First-principles data

We ran r2SCAN on Sc2Pd2Ag in P4/mbm and found that its optical dielectric constant (real part, 633 nm) is -4.1 and its imaginary part of the relative permittivity at 633 nm is 12.

When SnTeSe3 in P63mc is calculated with r²SCAN+rVV10, the optical dielectric constant (real part, 633 nm) is 11 and the imaginary part of the relative permittivity at 633 nm is 28.

When Hf12InAl3 in P4/mmm is calculated with r2SCAN, the optical dielectric constant (real part, 633 nm) is 0.63 and the imaginary part of the relative permittivity at 633 nm is 30.

When Ni4Cu3Si in I4/mmm is calculated with r2SCAN, the optical dielectric constant (real part, 633 nm) is -9.5 and the imaginary part of the relative permittivity at 633 nm is 18.

When SrIr2Zn5 in Immm is calculated with r2SCAN, the optical dielectric constant (real part, 633 nm) is -5.5 and the imaginary part of the relative permittivity at 633 nm is 18.

When Pt5As2 in C2/c is calculated with r2SCAN, the optical dielectric constant (real part, 633 nm) is 0.31 and the imaginary part of the relative permittivity at 633 nm is 24.

We ran r2SCAN on NiCu5Al6 in Cmmm and found that its optical dielectric constant (real part, 633 nm) is -12 and its imaginary part of the relative permittivity at 633 nm is 35.

When MnCo4Zn2 in Cmmm is calculated with r2SCAN, the optical dielectric constant (real part, 633 nm) is -7.1 and the imaginary part of the relative permittivity at 633 nm is 22.

We ran r2SCAN on CrNiRhIr in Pmm2 and found that its optical dielectric constant (real part, 633 nm) is -11 and its imaginary part of the relative permittivity at 633 nm is 39.

We ran r2SCAN on Tb3Cu4Sn4 in Immm and found that its optical dielectric constant (real part, 633 nm) is 5.5 and its imaginary part of the relative permittivity at 633 nm is 17.

We ran r²SCAN+rVV10 on germanium phosphide in R-3m and found that its optical dielectric constant (real part, 633 nm) is 16 and its imaginary part of the relative permittivity at 633 nm is 1.8.

When TiW2 in I4/mmm is calculated with r2SCAN, the optical dielectric constant (real part, 633 nm) is 1.4 and the imaginary part of the relative permittivity at 633 nm is 26.